DFT results

When the reaction AlCpCl2* → AlCl2* + (Cp)* on Al-terminated RuAl(100) is calculated with optB88-vdW//rev-vdW-DF2 (remark: this method puts whole depositions too far uphill), the ΔE_rxn (species adsorbed separately) is 0.46 eV.
When a defect pair of aluminum-site lanthanum and an oxygen-site vacancy in alpha-Al₂O₃ (R3̄c, rhombohedral) (charge 0, atom: O with 3 Al at 1.83 to 1.92 Å and 1 La at 2.58 Å, 2.6 Å from the defect) is calculated with PBEsol ΔSCF on r2SCAN geometries (remark: such values missed their lab check), the O 1s core-electron binding energy shift (ΔCEBE) relative to the pristine lattice is -0.65 eV.
We ran r2SCAN + transition-state theory with r2SCAN vibrations on Mo₅Si₃ (I4/mcm, tetragonal) (no deviation from stoichiometry) (remark: this method missed its lab check on diffusion in compounds; a lower path may exist) and found that its in-plane (basal) diffusion activation energy Q of Si at 300 °C (net atomic transport, not tracer) is 5.64 eV, its log10[D_Si (cm² s⁻¹)] for net mass transport, not tracer diffusion, at 100 °C, ⊥ c is -75.6, its log10[D_Si (cm² s⁻¹)] for net mass transport, not tracer diffusion, at 300 °C, ⊥ c is -49.0, its log10[D_Si (cm² s⁻¹)] for net mass transport, not tracer diffusion, at 400 °C, ⊥ c is -41.7, its frequency factor D0 for net silicon transport perpendicular to the c axis (not tracer diffusion) is 4 cm²/s and its activation volume for net-transport (non-tracer) diffusion of Si in the basal plane is 1.35 atomic volumes.
We ran ωB97M-V/C-PCM//B3LYP-D4 on the aqueous cleavage of the Si-O bond of Si(OH)-O at a corner of the cube Si8O12, whose other corners bear H (a cluster model of SiO2) by OH⁻ (3 additional explicit water molecules, 1 M etchant, associative mechanism) (remark: this method missed its lab check) and found that its ΔG of the reactant complex vs. separated reactants (25 °C) is -19.6 kJ/mol, its G(TS1) − G(separated reactants) for Si–O bond formation with H transfer at 25 °C is 44.7 kJ/mol, its free energy ΔG of the reaction intermediate referenced to infinitely separated reactants (adduct, 25 °C) is 2.7 kJ/mol, its relative free energy of TS2 at 25 °C (Si-O cleavage, separated reactants taken as zero) is 23.5 kJ/mol and its G(product complex) − G(separated reactants) at 25 °C is -28.2 kJ/mol.